HISS run on V_O defect in the interface region of a-Al2O3 on a-In3GaZn2O8, 6.6 Å into the amorphous In3GaZn2O8 from interface 2, total charge +1, reaction: H in the O vacancy → the vacancy + H on a nearby anion (remark: one path at one site in one model; not checked against measurements) finished: forward barrier height = 1.21 eV